Within BSE on r2SCAN, Freon 116 (No. 148) is found to have a C K-edge linear dichroism of 25.20 Mb and a Bethe-Salpeter exciton binding energy Eb of the first C 1s absorption peak of 6.8 eV.
Within BSE on r2SCAN, CH2O2F2·HF (No. 2) is found to have a C K-edge linear dichroism of 31.90 Mb and a Bethe-Salpeter exciton binding energy Eb of the first C 1s absorption peak of 4.7 eV.
Within BSE on r2SCAN, potassium trifluoromethanolate (No. 164) is found to have a C K-edge linear dichroism of 25.80 Mb and a Bethe-Salpeter exciton binding energy Eb of the first C 1s absorption peak of 5.2 eV.
calcite-type magnesium carbonate was studied in BSE on r2SCAN, where its C K-edge linear dichroism equals 26.90 Mb and its Bethe-Salpeter exciton binding energy Eb of the first C 1s absorption peak equals 6.3 eV.
dry ice (carbon dioxide) was studied in BSE on r2SCAN, where its C K-edge linear dichroism equals 0.00 Mb and its Bethe-Salpeter exciton binding energy Eb of the first C 1s absorption peak equals 7.7 eV.
Within BSE on r2SCAN, silicon dicarbodiimide (No. 224) is found to have a C K-edge linear dichroism of 0.00 Mb and a Bethe-Salpeter exciton binding energy Eb of the first C 1s absorption peak of 4.9 eV.